Computed values

Calculations on cubic C7Si (#215) with PBE yield a lowest zone-center optical phonon frequency (negative if imaginary) of 525.6 cm⁻¹, a mean clamped-ion dielectric constant of 6.508, a directionally averaged long-wavelength refractive index of 2.551 and a birefringence Δn (ne − no) of 0.000.

With PBEsol, we obtain for δ′-LiAl3 (Pm-3m) (+0.75% uniaxial strain along [111]) a lowest zone-center optical phonon frequency (negative if imaginary) of 211.3 cm⁻¹.

Calculations on aktashite (As4Cu6Hg3S12) (+3% [0001] uniaxial strain, lateral dimensions fixed) with MACE-MPA-0+D3(BJ) (machine-learned potential) yield a lowest zone-center optical phonon frequency (negative if imaginary) of 36.10 cm⁻¹.

With PET-OMAD-S (machine-learned potential), we obtain for an atomically thin sheet of PtTe2 (platinum ditelluride) a lowest zone-center optical phonon frequency (negative if imaginary) of 129.9 cm⁻¹.

Calculations on β-silicon nitride (under biaxial strain of +1.2% in the (0001) plane) with MACE-MPA-0+D3(BJ) (machine-learned potential) yield a lowest zone-center optical phonon frequency (negative if imaginary) of 182.7 cm⁻¹.

Calculations on hexagonal ordered W0.5Mo0.5Se2 (#187) (under biaxial strain of -0.75% in the (0001) plane) with PET-OMat-S+D3(BJ) (machine-learned potential) yield a lowest zone-center optical phonon frequency (negative if imaginary) of 23.75 cm⁻¹.

Calculations on rhombohedral AlGaInO6Sc (#146) (+1.5% [0001] uniaxial strain, lateral dimensions fixed) with SevenNet-0+D3(BJ) (machine-learned potential) yield a lowest zone-center optical phonon frequency (negative if imaginary) of 143.4 cm⁻¹.

With PBEsol, we obtain for tetragonal ordered Hf0.25Zr0.25Ti0.5S2 (#89) a lowest zone-center optical phonon frequency (negative if imaginary) of -79.10 cm⁻¹.

Calculations on orthorhombic O3PdSr2 (#71) (under biaxial strain of +2.4% in the (001) plane) with PET-OMat-S (machine-learned potential) yield a lowest zone-center optical phonon frequency (negative if imaginary) of -76.32 cm⁻¹.

Calculations on trigonal LuO3Y (#156) with optB88-vdW yield a lowest zone-center optical phonon frequency (negative if imaginary) of 117.3 cm⁻¹.

Experiment gives unstrained BAsO4 (tetragonal, I-4) a refractive index of 1.68 (at 589 nm). Calculations on cristobalite-type BAsO4 (I-4) (+1.5% biaxial strain in the (110) plane, other dimensions held) with PBEsol yield a lowest zone-center optical phonon frequency (negative if imaginary) of 191.9 cm⁻¹, a mean clamped-ion dielectric constant of 3.056 and a directionally averaged long-wavelength refractive index of 1.748.

With PBEsol, we obtain for rhombohedral ordered Mg0.5Zn0.5O (#166) (-2.25% [0001] uniaxial strain, lateral dimensions fixed) a lowest zone-center optical phonon frequency (negative if imaginary) of 179.0 cm⁻¹ and a mean clamped-ion dielectric constant of 3.984.

Calculations on rhombohedral N4Si2Zr (#160) (+3.6% (0001) biaxial strain, out-of-plane dimension fixed) with PBEsol yield a lowest zone-center optical phonon frequency (negative if imaginary) of -110.6 cm⁻¹, a mean clamped-ion dielectric constant of 7.978, a directionally averaged long-wavelength refractive index of 2.825 and a birefringence Δn (ne − no) of 0.172.

With r2SCAN, we obtain for hexagonal LiS2Ta (#194) a lowest zone-center optical phonon frequency (negative if imaginary) of -174.3 cm⁻¹.

With GFN1-xTB (tight binding), we obtain for SnSi5C6 (R3) a lowest zone-center optical phonon frequency (negative if imaginary) of 160.2 cm⁻¹.

With rigid-ion Morse (force field), we obtain for trigonal Mg2O3Zn (#164) (+2% [0001] uniaxial strain, lateral dimensions fixed) a lowest zone-center optical phonon frequency (negative if imaginary) of 146.2 cm⁻¹.